- reaction Rh(hfac)(CO)2* → Rh(CF3C(O)CC(CF3)O)(CO)2* + H* on Rh(211) precovered with 1.1 hfac per nm², 1.78 nm² cell, hfac: hexafluoroacetylacetonate: harmonic transition-state theory on RPBE//rev-vdW-DF2 (remark: a lower path, on which other bonds change too, may exist; may be too fast, as any rise to the separated fragments isn't counted; the reactant is unbound in this method, so this means little) log10 of the rate constant of the forward reaction in s⁻¹ at 200 °C -4.0, log10 of the rate constant of the forward reaction in s⁻¹ at 300 °C -0.8, log10 of the rate constant of the forward reaction in s⁻¹ at 400 °C 1.4